{"formula": "initially bare Cu(100), then modified (added Cl: 7.9 per nm²)", "case": "recoil ejection of Cl from the surface, kick along the outward normal to the Cl atom, which has 4 Cl-Cu bonds to the surface and is outermost, 1.01 nm² cell at 0 K, one trajectory after a recoil of 3.582 eV", "xc": "r2SCAN molecular dynamics", "magnetic moment within the Cl's atomic spheres (at 13.54 fs) [μB]": 0.00, "magnetic moment within the Cl's atomic spheres (at 25.32 fs) [μB]": 0.00, "magnetic moment within the Cl's atomic spheres (at 42.02 fs) [μB]": 0.00, "magnetic moment within the Cl's atomic spheres (at 62.39 fs) [μB]": 0.00, "magnetic moment within the Cl's atomic spheres (at 82.54 fs) [μB]": 0.00, "magnetic moment within the Cl's atomic spheres (at 109.22 fs) [μB]": 0.00}
{"formula": "the intermediate in the aqueous cleavage of the Sn-O bond of Sn(OH)3-OSn(OH)2CH3 (a cluster model of a tin-oxo resist) by HF", "case": "3 further explicit waters, etchant at 1 mol/L, a path on which the metal first binds the new group; at this point: with the bond whole and a new group other than water on the metal", "xc": "B3LYP-D4/C-PCM", "Sn-O distance (bond to the leaving group) [Å]": 2.198, "Sn-F distance (new bond) [Å]": 2.016, "angle between the new bond and the bond to the leaving group [degrees]": 171}
{"formula": "α-cristobalite SiO2 (101) with silanol number αOH = 4.9 nm⁻² (single silanols)", "case": "surface O atom (bonded to Si, and to Fe of the adsorbate; 0.3 Å below the adsorbate-free surface's top heavy atom) beside the adsorbed product of the step O-Fe(C5H5)* + HCOOH → O-Fe(O2CH)* + CpH (earlier: FeCp2 binds at O-H and loses Cp as CpH), surface concentration Γ = 0.61 nm⁻²", "xc": "r2SCAN+rVV10", "remark": "the product may have lower forms", "bond length O-Si [Å]": 1.59, "bond length O-Fe (to the adsorbate) [Å]": 1.82}
{"formula": "a free-standing (100) film of 6 cation layers cut from polar orthorhombic (Pca21) ZrO2", "case": "polar axis c, 1×2 cell, bare, doped with 2 Nd for Zr and 1 O vacancy per 51 Å² cell, dopants in the middle layers", "xc": "one-shot HSE06 on r2SCAN+rVV10 orbitals and geometries", "remark": "not checked against measurements; the doped film is only metastable", "solution energy (taking up hexagonal Nd2O3 and giving off monoclinic ZrO2) [eV per Nd]": 0.647}
{"formula": "CH3CH2CH3(ads) → CH3CH2CH2(ads) + H(ads) on Si-terminated Mo5Si3(110)", "xc": "rev-vdW-DF2", "remark": "not checked against measurements", "reaction energy (each species adsorbed separately) [eV]": -0.26}
{"formula": "Bi on Ta's site in amorphous Cu50Ta50", "case": "mean over sites", "xc": "DFT (r2SCAN)", "remark": "not checked against measurements; a learned potential made the glass; some hops end in hardly any well; only 2 sites gave a value; sites were chosen for an easy hop of the host's atom", "barrier to hop into a neighbouring Ta vacancy [eV]": 0.21}
{"formula": "monoclinic ZrO2", "case": "Ir substituting for Zr (IrZr), overall spin moment 1 μB when the defect charge is 0, 0 μB when it is -1", "xc": "DFT (r2SCAN)", "remark": "such barriers missed their lab check, and real ones can be far lower", "classical capture barrier from the configuration-coordinate curves (electron capture at charge 0) [eV]": 0.64, "Marcus capture barrier (electron capture at charge 0) [eV]": 0.63}
{"formula": "amorphous InGaO_x (In/Ga = 1/1)", "case": "In atom (bonded to 6 O; to 5 O without the defect; 2.91 Å from the defect) at interstitial H (charge -1; as a hydroxyl; nearest metals Ga at 2.3 Å, Ga at 2.6 Å, In at 2.6 Å, Ga at 2.7 Å and In at 2.7 Å)", "xc": "DFT (r2SCAN)", "remark": "such values missed their lab check, which had only other elements; a learned potential made the glass; metals trap two of the electrons, and in HSE06 such forms are almost never as stable as charge +1; includes a lasting rearrangement of the glass; the sign means little, as η is near 1", "quadrupole coupling C_Q of ¹¹⁵In [MHz]": -197, "field-gradient asymmetry η": 0.92}
{"formula": "monoclinic HfO2", "sg": "#14", "case": "Bi substituting for Hf (BiHf), charge 0, spin 1/2, about C1 symmetry, nucleus: O with 3 Hf at 2.15 to 2.23 Å and 1 Bi at 2.29 Å, 2.29 Å from the atom with the most spin", "xc": "DD-PBE0 on HSE06 geometries", "remark": "this charge is never the stable one", "isotropic ¹⁷O hyperfine coupling a [MHz]": -25.0, "axial ¹⁷O hyperfine coupling b (A∥ = a + 2b) [MHz]": -14.9, "quadrupole coupling eQVzz/h of ¹⁷O [MHz]": -1.75, "net spin on the atom (in its Voronoi cell) [electrons]": 0.091}
{"formula": "zinc-blende AlAs", "sg": "F-43m", "case": "Si on Al's site next to Si on Al's site, charge 0, Cs symmetry, local vibrational mode: the 4th highest of 6 found about its light atoms, mostly of atoms other than the defect's Si and Si, in a phonon gap", "xc": "DFT (r2SCAN)", "remark": "its lab check passed, but had no case like this; the defect has a further local mode, which wasn't calculated", "isotope shift of the harmonic wavenumber (³⁰Si in place of ²⁸Si at both of the defect's Si) [cm-1]": -0.3}
{"formula": "Mo_Ti defect 1.1 Å beneath the Si/Ti-terminated (0001) surface of Ti5Si3", "xc": "rev-vdW-DF2", "remark": "this method missed its lab check on pure metals", "substitution energy (Mo taken from solid Mo, Ti returned to solid Ti) [eV]": 0.34, "segregation energy (from the like site 3.8 Å deep, negative if this site is favored) [eV]": 0.10}
{"formula": "4H-SiC", "case": "vanadium substituting for Si paired with Ga substituting for Si, Si(h) and Si(k) sites, total magnetization 1 μ_B (q = -1) and 2 μ_B (q = -2)", "xc": "HISS", "remark": "the pair isn't bound at some charges; such values missed their lab check", "vertical emission energy if radiative (electron capture at charge -1) [eV]": 0.63, "vertical photoionization energy (electron release from charge -2) [eV]": 1.52, "vertical emission energy if radiative (hole capture at charge -2) [eV]": 2.16, "vertical photoionization energy (hole release from charge -1) [eV]": 3.05}
{"formula": "Sc in place of one N atom in the top plane of the TiN(100) surface", "case": "Sc relaxes off the site", "xc": "rev-vdW-DF2", "remark": "this method missed its lab check on pure metals; magnetic, but relaxed without spin; metastable, as the impurity lies lower away from the site", "substitution energy (Sc taken from solid Sc, N returned to gaseous NH3 minus 3/2 H2) [eV]": 4.03, "segregation energy (from the like site 4.3 Å deep, negative if this site is favored) [eV]": -5.80}
{"formula": "Pt adatom on a pseudomorphic monolayer of Cu on Pt(111)", "xc": "transition-state theory on RPBE", "remark": "not checked against measurements; the added element's arrangement is assumed; the prefactor is assumed, and may be tenfold off; only a scale, as the barrier is under 3 kT", "rate per path of hopping in the easiest direction (250 °C) [s⁻¹]": 9.7e+11, "rate per path of hopping in the easiest direction (400 °C) [s⁻¹]": 2.1e+12}
{"formula": "amorphous GaZnO_x (Ga/Zn = 1/2)", "case": "Ga atom (neighbours O at 1.82, 1.85 and 1.89 Å; H at 1.55 Å; nearest metal Zn at 2.97 Å; 1.55 Å from the defect) at an O vacancy holding two H (charge 0; as two H on metals; the missing O was bonded to 2 Ga and 1 Zn; nearest metals Zn at 1.7 Å, Ga at 2.3 Å, Ga at 2.3 Å, Zn at 3.4 Å and Ga at 3.4 Å)", "xc": "r2SCAN ΔSCF", "remark": "not checked against measurements; a learned potential made the glass", "core-level Ga 2p binding-energy shift (relative to its element's mean in the defect-free film) [eV]": 0.05}
{"formula": "amorphous GaZnO_x (Ga/Zn = 1/1)", "case": "Zn atom (bonded to 4 O; 2.78 Å from the defect) at interstitial H (charge -1; as H on metal; nearest metals Zn at 1.6 Å, Zn at 2.2 Å, Zn at 2.4 Å, Zn at 2.8 Å and Ga at 2.8 Å)", "xc": "DFT (r2SCAN)", "remark": "such values missed their lab check; a learned potential made the glass; usually not the lowest form at this charge; includes a lasting rearrangement of the glass", "quadrupole coupling C_Q of ⁶⁷Zn [MHz]": -17.0, "field-gradient asymmetry η": 0.85}